Crystal  System  Theory  Remark  log10 k (s⁻¹) for barrier crossing from the adsorbed state, 800 °C  log10 k (s⁻¹) for barrier crossing from the adsorbed state, 1000 °C
H-terminated Si(001)-(2×1) under +3.0% biaxial strain  reaction Si3H8(g) + H* → SiH3* + Si2H6(g) (exchange with a surface group; the molecule's Si atom gives one of its own H atoms to the leaving group, and takes the surface's) at a surface Si atom, 2.51 nm² surface cell  transition-state theory on r2SCAN+rVV10  not checked against measurements  3.9  5.3
clean Si<sub>0.5</sub>Ge<sub>0.5</sub>(001)-(2×1) with a<sub>in</sub>-plane = a_Si (ε = −2.0%)  reaction AsH3(g) → AsH2* + H* (dissociative adsorption) at the two atoms of one dimer (bare Si and bare Si), 2.36 nm² surface cell  transition-state theory on r2SCAN+rVV10  this method missed its lab check on barriers; one random arrangement of the alloy  9.3  9.9